{"formula": "Mo4Ta5W", "sg": "P4/mmm", "xc": "r2SCAN+D3(BJ)", "E_form [eV/atom]": -0.18}
{"formula": "Ga4N3P", "sg": "R3m", "xc": "DFT-PBEsol", "E_form [eV/atom]": -0.34}
{"formula": "O4RuY", "sg": "P21/c", "xc": "DFT-r2SCAN", "E_form [eV/atom]": -2.23}
{"formula": "Al4BaS8Sr", "sg": "C222", "xc": "vdW-DF2", "E_form [eV/atom]": -1.92}